ordered In$_{0.5}$Ga$_{0.5}$S (space group P2$_1$/m) / DFT (LDA) / formation energy from the elements: -0.54 eV atom⁻¹
SrCa$_5$O$_6$ (space group C2/m) / hybrid DFT (HSE06) / formation energy from the elements: -2.98 eV atom⁻¹
ordered AlP$_{0.8}$As$_{0.2}$ (space group I$\bar{4}$m2) / DFT-PBEsol / formation energy from the elements: -0.54 eV atom⁻¹
RbAg$_2$YCl$_6$ (space group R$\bar{3}$) / SevenNet-l3i5 (machine-learned potential) / formation energy from the elements: -1.55 eV atom⁻¹